Calculated properties

Compound & Symmetry & Case & Theory & Remark & Result \\
\hline
NbRhPtZn & I$\bar{4}$m2 & - & r²SCAN+SOC & - & density of states within about 0.2 eV of the Fermi energy 0.365 states/eV per atom; ⟨v$_{F}$⟩ 3.191 10⁵ m/s \\
K$_{2}$BaTa$_{2}$O$_{7}$ & I4/mmm & at the lattice parameters of K$_{2}$SrTa$_{2}$O$_{7}$ & r²SCAN+D3(BJ) & without LO-TO splitting & ω$_{max}$(Γ) 834 cm^-1 \\
MgLa2SnO6 & R-3 & +2.4% uniaxial strain along [0001] & DFT-r2SCAN & - & lattice constant a 5.681 Å; lattice parameter c 14.04 Å; crystal density 6.562 g cm⁻³; mean nearest-neighbour (NN) spacing 2.123 Å; shortest La nearest-neighbour distance 2.376 Å; longest La–neighbour distance in the first coordination sphere 2.376 Å \\
A15 Mo$_{3}$Sn & Pm$\bar{3}$n & - & PET-OMat-S (machine-learned potential) & - & E$_{form}$ 0.1 eV/atom \\